Computed values

TiSrO$_{2}$ (No. 139)
functional: r2SCAN+U
density ρ: 4.66 g cm⁻³
energy relative to competing phases: 202 meV atom⁻¹
DOS at the Fermi level: 0.10 per eV per atom

Zn$_{3}$Ti$_{2}$Si (No. 10)
functional: r2SCAN
density ρ: 5.90 g cm⁻³
energy relative to competing phases: 200 meV atom⁻¹
crystal binding energy relative to isolated atoms: 3.31 eV/atom
DOS at the Fermi level: 0.58 per eV per atom

RuTiO$_{4}$ (No. 65)
functional: r2SCAN
density ρ: 5.59 g cm⁻³
energy relative to competing phases: 62 meV atom⁻¹
crystal binding energy relative to isolated atoms: 5.92 eV/atom
DOS at the Fermi level: 0.10 per eV per atom

HgMg$_{2}$O$_{3}$ (No. 156)
functional: r2SCAN+rVV10
density ρ: 6.39 g cm⁻³
energy relative to competing phases: 168 meV atom⁻¹
crystal binding energy relative to isolated atoms: 4.15 eV/atom

Mo$_{2}$ScN$_{3}$ (No. 194)
functional: r2SCAN
density ρ: 7.49 g cm⁻³
energy relative to competing phases: 204 meV atom⁻¹
crystal binding energy relative to isolated atoms: 5.83 eV/atom
DOS at the Fermi level: 0.34 per eV per atom

Mo2MnB2 (P4/mbm)
functional: r2SCAN
density ρ: 8.36 g cm⁻³
energy relative to competing phases: -64 meV atom⁻¹
crystal binding energy relative to isolated atoms: 5.86 eV/atom
DOS at the Fermi level: 0.33 per eV per atom

WTa$_{3}$ (No. 123)
functional: r2SCAN
density ρ: 17.33 g cm⁻³
energy relative to competing phases: 16 meV atom⁻¹
crystal binding energy relative to isolated atoms: 8.01 eV/atom
DOS at the Fermi level: 1.02 per eV per atom

Ta$_{2}$Mn$_{4}$O$_{9}$ (No. 165)
functional: r2SCAN+U
density ρ: 6.84 g cm⁻³
energy relative to competing phases: -21 meV atom⁻¹
observed: density 6.81 g/cm³ (hexagonal, Mn4Nb2O9 type, X-ray density)

3C-carborundum (No. 216)
functional: r2SCAN+rVV10
density ρ: 3.23 g cm⁻³
crystal binding energy relative to isolated atoms: 6.59 eV/atom
observed: density 3.21 g/cm³ (3C), cohesive energy 1227 kJ/mol (β, 0 K, from formation enthalpies)

HoNiPb5 (#12)
functional: r2SCAN
density ρ: 11.17 g cm⁻³
energy relative to competing phases: 39 meV atom⁻¹
DOS at the Fermi level: 0.50 per eV per atom

GaCO$_{3}$F (No. 2)
functional: r2SCAN+rVV10
density ρ: 3.92 g cm⁻³
energy relative to competing phases: 26 meV atom⁻¹
crystal binding energy relative to isolated atoms: 5.28 eV/atom

Ga$_{4}$CrV$_{7}$N$_{4}$ (No. 186)
functional: r2SCAN
density ρ: 6.64 g cm⁻³
energy relative to competing phases: 29 meV atom⁻¹
crystal binding energy relative to isolated atoms: 4.98 eV/atom
DOS at the Fermi level: 0.54 per eV per atom

Bi$_{3}$Sn$_{2}$Ag (No. 160)
functional: r2SCAN+rVV10
density ρ: 8.35 g cm⁻³
energy relative to competing phases: 43 meV atom⁻¹
crystal binding energy relative to isolated atoms: 2.91 eV/atom
DOS at the Fermi level: 0.16 per eV per atom

MgSO$_{3}$·5H$_{2}$O (No. 1)
functional: r2SCAN+rVV10
density ρ: 2.00 g cm⁻³
energy relative to competing phases: 32 meV atom⁻¹
crystal binding energy relative to isolated atoms: 3.87 eV/atom

fluorite-type Sn$_{2}$Pt
functional: r2SCAN
density ρ: 10.56 g cm⁻³
crystal binding energy relative to isolated atoms: 4.51 eV/atom
DOS at the Fermi level: 0.303 per eV per atom

CoThYC$_{2}$ (No. 107)
functional: r2SCAN
density ρ: 7.97 g cm⁻³
energy relative to competing phases: 50 meV atom⁻¹
crystal binding energy relative to isolated atoms: 6.34 eV/atom
DOS at the Fermi level: 0.24 per eV per atom